First-principles data

Crystal  Space group  Functional  Maximum on-site magnetic moment [μB]  net magnetization [T]  Magnitude of the spin polarisation P at the Fermi energy [%]  Energy gain of the FM state over the most stable alternative spin configuration [meV per magnetic atom]
cubic Ru$_2$CuSn  Fm$\bar{3}$m  DFT (r2SCAN)  0.62  0.29  57  32